{"formula": "Sb2Se", "sg": "C2/m", "xc": "r2SCAN+rVV10", "reflectance at 450 nm [%]": 61, "reflectance at 550 nm [%]": 58, "reflectance at 633 nm [%]": 55, "reflectance at 650 nm [%]": 57}
{"formula": "PdRh₂Mg₃", "sg": "Cmmm", "xc": "r2SCAN", "reflectance at 450 nm [%]": 55, "reflectance at 550 nm [%]": 60, "reflectance at 633 nm [%]": 61, "reflectance at 650 nm [%]": 60}
{"formula": "Al₂Sc₆CO", "sg": "Fm3̄m", "xc": "r2SCAN", "reflectance at 450 nm [%]": 54, "reflectance at 550 nm [%]": 55, "reflectance at 633 nm [%]": 51, "reflectance at 650 nm [%]": 50}
{"formula": "ZnRhNiCa₂", "sg": "Imm2", "xc": "r2SCAN", "reflectance at 450 nm [%]": 47, "reflectance at 550 nm [%]": 50, "reflectance at 633 nm [%]": 52, "reflectance at 650 nm [%]": 52}
{"formula": "C₂₂H₁₆AgN₂O₈S₈", "sg": "P1̄", "xc": "r2SCAN+rVV10", "reflectance at 450 nm [%]": 14, "reflectance at 550 nm [%]": 12, "reflectance at 633 nm [%]": 9, "reflectance at 650 nm [%]": 8}
{"formula": "Ga₃MgY₂", "sg": "Fmmm", "xc": "r2SCAN", "reflectance at 450 nm [%]": 54, "reflectance at 550 nm [%]": 53, "reflectance at 633 nm [%]": 52, "reflectance at 650 nm [%]": 51}
{"formula": "Ni₅Ti₄Mg", "sg": "P4/mmm", "xc": "r2SCAN", "reflectance at 450 nm [%]": 50, "reflectance at 550 nm [%]": 41, "reflectance at 633 nm [%]": 34, "reflectance at 650 nm [%]": 34}
{"formula": "AgMg₂Sc", "sg": "I4/mmm", "xc": "r2SCAN", "reflectance at 450 nm [%]": 53, "reflectance at 550 nm [%]": 59, "reflectance at 633 nm [%]": 63, "reflectance at 650 nm [%]": 62}